Task: estimate the r2SCAN result for a neutral Se vacancy in Ag2AlGaSe4 (I-4) (40-atom cell).
Answer: computed widest gap near the Fermi level 1.575 eV and computed gap between filled and empty levels 1.575 eV